First-principles data

Formula  Symmetry  Theory  Density [g cm⁻³]  Energy above the convex hull of competing phases [meV per atom]  N(EF) [per eV per atom]
orthorhombic PtSbI  #59  r2SCAN+D3  8.33  6  0.23